Computed values

Within HSE06 (relaxed in HSE06), amorphous indium zinc oxide (In:Zn = 1:1 in atomic ratio) with interstitial hydrogen (sample #1 (162 atoms), Fermi level at the CBM, relative to ½H₂) (remark: a learned potential made the glass; the activation energy is too high, to judge by measurements) is found to have a lowest formation energy plus long-range migration barrier (charge +1) of 0.00 eV.
amorphous indium zinc oxide (In:Zn = 1:2 in atomic ratio) with interstitial hydrogen (sample #4 (156 atoms), Fermi level at the CBM, relative to ½H₂) was studied in HISS (remark: a learned potential made the glass; the activation energy is too high, to judge by measurements), where its lowest formation energy plus long-range migration barrier (charge +1) equals 0.24 eV.
Within HSE06 (relaxed in HSE06), amorphous gallium zinc oxide (Ga:Zn = 1:2 in atomic ratio) with interstitial hydrogen (sample #5 (156 atoms), Fermi level at the CBM, relative to ½H₂) (remark: a learned potential made the glass; the activation energy is too high, to judge by measurements) is found to have a lowest formation energy plus long-range migration barrier (charge +1) of 0.88 eV.
oxygen vacancy (V_O) in amorphous indium gallium oxide with In:Ga = 1:5 (sample-averaged, E_F = CBM, ½O₂ reference) was studied in DD-PBE0 (remark: a learned potential made the glass; not checked against measurements), where its lowest formation energy plus long-range migration barrier (charge +2) equals 5.46 eV.
interstitial H in amorphous In-Ga-Zn oxide (In:Ga:Zn = 3:2:1) (174-atom sample no. 2, Fermi level at the conduction band minimum, against ½H2) was studied in DD-PBE0 (remark: a learned potential made the glass; the activation energy is too high, to judge by measurements), where its lowest formation energy plus long-range migration barrier (charge +1) equals 0.30 eV.
H at an interstitial site in low-density amorphous InGaZnO₄, ρ = 5.53 g cm⁻³ (sample #1 (168 atoms), Fermi level at the CBM, relative to ½H₂) was studied in DFT-HSE06 (remark: a learned potential made the glass; the activation energy is too high, to judge by measurements), where its lowest formation energy plus long-range migration barrier (charge +1) equals 0.39 eV.
amorphous indium gallium oxide (In:Ga = 1:1 in atomic ratio) with interstitial hydrogen (sample #1 (180 atoms), Fermi level at the CBM, relative to ½H₂) was studied in DD-PBE0 (remark: a learned potential made the glass; the activation energy is too high, to judge by measurements), where its lowest formation energy plus long-range migration barrier (charge +1) equals 0.60 eV.
interstitial H in amorphous In-Ga-Zn oxide (In:Ga:Zn = 2:1:2) (161-atom sample no. 2, Fermi level at the conduction band minimum, against ½H2) was studied in HSE06 (relaxed in HSE06) (remark: a learned potential made the glass; the activation energy is too high, to judge by measurements), where its lowest formation energy plus long-range migration barrier (charge +1) equals 0.20 eV.